Simulation summary

Calculations on AgNbMoO₆ (Ima2) with r2SCAN with independent particles and HSE06's gap, at 589 nm yield an optical birefringence at λ = 589 nm (provided ħω is below the direct bandgap) of 0.247 and an index of refraction at λ = 589 nm (if hν is below the direct bandgap) of 2.24.
With r2SCAN, of the electrons alone, at long wavelengths, we obtain for Ga3IrS3 (Cm) a birefringence Δn of 0.083 and a refractive index (RI) of 3.110.
Calculations on Hf₂GeTe₂ (R3̄m) with r²SCAN yield a ρ_ph(300 K) along the best-conducting direction (r2SCAN) of 17.71 micro-ohm cm, a ρ_max/ρ_min over crystal directions in r2SCAN of 3.61, an electrical resistivity due to phonon scattering at 77 K, calculated with Ziman's formula and the r2SCAN functional of 3.98 micro-ohm cm, a temperature coefficient of the phonon-limited resistivity at 300 K in r2SCAN of 0.36 % per K, an electron transport lifetime τ_tr at 300 K (Drude model, r2SCAN) of 16.3 fs and an intraband plasma energy at the r2SCAN level of 3.59 eV.
With r²SCAN, we obtain for ZrGeSb (Pnma) a width of the photon-energy range with indefinite permittivity of 0.00 eV, a CIELAB chroma C*_ab of 5, a lightness L* of 74, an a* of -1, a colour coordinate b* of -5 and a minimum ħω_p over polarizations of 2.13 eV.
With r²SCAN, we obtain for VNiP (Pnma) a density of 6.67 g/cm3, an energy relative to competing phases of -38 meV atom⁻¹, a cohesive energy of 5.07 eV atom⁻¹ and a N(E_F) of 0.50 per eV per atom.
With r2SCAN, for the best-conducting or the mean polarisation, we obtain for S-phase MgCuAl₂ a lowest plasmon energy for the most conductive or the average polarisation of 14.84 eV.
With r2SCAN+rVV10, we obtain for TlCu2I3 (Cmcm) an electron density-of-states effective mass of 0.49 m_0, an electron effective mass in the lightest direction of 0.26 m_0, an electron effective mass in the heaviest direction of 0.34 m_0, a splitting between the lowest and next conduction bands at the conduction band minimum of 0.72 eV, a hole density-of-states effective mass of 1.26 m_0 and a lowest hole effective mass in any crystal direction of 0.51 m_0.
Calculations on γ-In2S3 (P-3m1) with r2SCAN+rVV10 yield a net magnetization of 0.0 μB per atom.